Computed values

According to r2SCAN+rVV10, La5In3Br in P63/mcm has a formation energy from the elements of -0.84 eV per atom.

At the DFT (r2SCAN) level, trigonal Mg36N (magnesium nitride) in P-3m1, No. 164 (no spin) shows a formation energy from the elements of -0.04 eV per atom.